Computed values

ωB97M-V/SMD//B3LYP-D4 gives the third transition state in the aqueous cleavage of the Si-O bond of Si(OH)3-OAl(OH)2(H2O) (a cluster model of a silicate of Al) by acid hydrolysis with H3O⁺ (3 further explicit waters, etchant at 1 mol/L, associative path; at this point: Si-O breaks) a Si-O Wiberg bond order (bond to the leaving group) of 0.19, an IAO partial charge of the central Si of 1.93 e and an IAO partial charge of the leaving oxygen atom of -0.91 e.
ωB97M-V/SMD//B3LYP-D4 predicts that the first intermediate in the aqueous cleavage of the Si-O bond of Si(OH)3-OHf(OH)3 (a cluster model of a silicate of Hf) by acid hydrolysis with H3O⁺ (3 further explicit waters, etchant at 1 mol/L, associative path; at this point: adduct) has a Si-O Wiberg bond order (bond to the leaving group) of 0.60, an IAO partial charge of the central Si of 1.89 e and an IAO partial charge of the leaving oxygen atom of -0.83 e.
ωB97M-V/SMD//B3LYP-D4 gives the transition state in the aqueous cleavage of the Si-O bond of Si(CH3)2(OH)-OSiH3 (a cluster model of a low-k organosilicate) by H3PO4 (3 further explicit waters, etchant at 1 mol/L, direct path with no adduct; at this point: Si-O forms, Si-O breaks and 2 H transfers) a Si-O Wiberg bond order (bond to the leaving group) of 0.40, an IAO partial charge of the central Si of 1.64 e, an IAO partial charge of the leaving oxygen atom of -0.94 e and a Wiberg bond index of the forming Si–O bond of 0.43.
ωB97M-V/SMD//B3LYP-D4 gives the second transition state in the aqueous cleavage of the Si-O bond of Si(CH2Cl)(OH)2-OSiH3 (a cluster model of a low-k film or a silane's monolayer) by HF2⁻ (3 further explicit waters, etchant at 1 mol/L, associative path; at this point: Si-O breaks and H transfer) a Si-O Wiberg bond order (bond to the leaving group) of 0.23, an IAO partial charge of the central Si of 1.83 e and an IAO partial charge of the leaving oxygen atom of -0.89 e.
ωB97M-V/SMD//B3LYP-D4 predicts that the second intermediate in the cleavage of the Si–O bond of the SiO$_{2}$ cluster model Si(OH)F$_{2}$-OSiH$_{3}$ by HF$_{2}$⁻ in aqueous solution (3 further explicit waters, etchant at 1 mol/L, associative path; at this point: adduct) has a Si-O Wiberg bond order (bond to the leaving group) of 0.49, an IAO partial charge of the central Si of 1.95 e and an IAO partial charge of the leaving oxygen atom of -0.98 e.
ωB97M-V/SMD//B3LYP-D4 gives the first activated complex in the rupture of the Si-O bond of the SiO$_{2}$ model cluster Si(OH)$_{2}$F-OSiH$_{3}$ by the combined action of H$_{3}$PO$_{4}$ and H$_{3}$O⁺ in aqueous medium (3 further explicit waters, etchant at 1 mol/L, its parts already together, associative path; at this point: Si-O forms) a Si-O Wiberg bond order (bond to the leaving group) of 0.74, an IAO partial charge of the central Si of 1.96 e, an IAO partial charge of the leaving oxygen atom of -1.01 e and a Wiberg bond index of the forming Si–O bond of 0.22.
ωB97M-V/SMD//B3LYP-D4 gives the first transition state in the aqueous cleavage of the Si-O bond of Si(OCH3)2(CH=CH2)-OCH3 by acid hydrolysis with H3O⁺ (3 further explicit waters, etchant at 1 mol/L, associative path; at this point: Si-O forms and H transfer) a Si-O Wiberg bond order (bond to the leaving group) of 0.50, an IAO partial charge of the central Si of 1.77 e, an IAO partial charge of the leaving oxygen atom of -0.58 e and a Wiberg bond index of the forming Si–O bond of 0.17.
ωB97M-V/SMD//B3LYP-D4 predicts that the intermediate in the aqueous cleavage of the Si-O bond of Si(C2H5)(OH)2-OSiH3 (a cluster model of a low-k film or a silane's monolayer) by OH⁻ (3 further explicit waters, etchant at 1 mol/L, associative path; at this point: adduct) has a Si-O Wiberg bond order (bond to the leaving group) of 0.47, an IAO partial charge of the central Si of 1.75 e and an IAO partial charge of the leaving oxygen atom of -1.02 e.
ωB97M-V/SMD//B3LYP-D4 predicts that the first intermediate in the aqueous cleavage of the Si-O bond of SiH3-OSiH3 (a cluster model of hydrogen silsesquioxane) by HF (3 further explicit waters, etchant at 1 mol/L, associative path; at this point: adduct) has a Si-O Wiberg bond order (bond to the leaving group) of 0.48, an IAO partial charge of the central Si of 1.03 e, an IAO partial charge of the leaving oxygen atom of -1.03 e and a Si–F Wiberg index for the newly created bond of 0.37.
ωB97M-V/SMD//B3LYP-D4 gives the first intermediate in the aqueous cleavage of the Si-O bond of Si(OSiH3)2(OH)-OSiH3 (a cluster model of SiO2) by NH2OH (by its O) (3 further explicit waters, etchant at 1 mol/L, associative path; at this point: adduct) a Si-O Wiberg bond order (bond to the leaving group) of 0.66, an IAO partial charge of the central Si of 1.85 e and an IAO partial charge of the leaving oxygen atom of -1.02 e.
ωB97M-V/SMD//B3LYP-D4 predicts that the second intermediate in the aqueous cleavage of the Si-O bond of SiF3-OGe(OH)3 (a cluster model of SiGe's oxide) by HF2⁻ (3 further explicit waters, etchant at 1 mol/L, associative path; at this point: adduct) has a Si-O Wiberg bond order (bond to the leaving group) of 0.40, an IAO partial charge of the central Si of 2.01 e and an IAO partial charge of the leaving oxygen atom of -0.80 e.
ωB97M-V/SMD//B3LYP-D4 predicts that the third transition state in the aqueous cleavage of the Si-O bond of Si(OH)2F-OSi(OH)3 (a cluster model of SiO2) by acid hydrolysis with H3O⁺ (3 further explicit waters, etchant at 1 mol/L, associative path; at this point: H transfer) has a Si-O Wiberg bond order (bond to the leaving group) of 0.41, an IAO partial charge of the central Si of 1.93 e and an IAO partial charge of the leaving oxygen atom of -0.92 e.